compound & symmetry & case & method & remark & result \\
\hline
monoclinic K₃Sb₂ & C2/c, #15 & (110) facet, slab thickness = 19.3 Å & vdW-DF3-opt2 & - & calculated band gap 0.00 eV \\
CoCu₄ & - & (0001) film, slab thickness ca. 10 Å, Miller indices {111} in the underlying cubic lattice, Fe substitution at the outermost Cu positions & rVV10+SOC & - & net moment 1.25 μB per atom \\
monoclinic HfSnSe₂Te₂ & C2/m, #12 & (010) facet, slab thickness = 7.7 Å & r2SCAN & doubtful: the gap is so narrow that the bands may be crossed or inverted & calculated band gap 0.12 eV \\
SrRhO6At & P312 & neutral H interstitial, 27-atom cell & HSE06 & doubtful & calculated widest gap near the Fermi level 1.254 eV \\